DFT results

| Formula | Space group | Method | Result |
|---|---|---|---|
| Sr2SeSO6 | #6 | MACE-MPA-0 (machine-learned potential) | lowest optical phonon frequency at Γ (imaginary shown as negative) 42.49 1/cm |
| ScB5N6 | P3m1 | PBE | hole effective mass (harmonic mean over directions) 0.798 mₑ |
| HfSnS4 | #115 | MACE-MPA-0 (machine-learned potential) | volume 22.1 A^3/atom |
| ordered Mg0.5Zn0.5SnO3 | #146 | r2SCAN | hole effective mass (harmonic mean over directions) 2.088 mₑ; GH 68.95 GPa; Hill Young's modulus EH 181.5 GPa; single-crystal elastic constant C11 308.7 GPa; single-crystal elastic constant C12 141.9 GPa |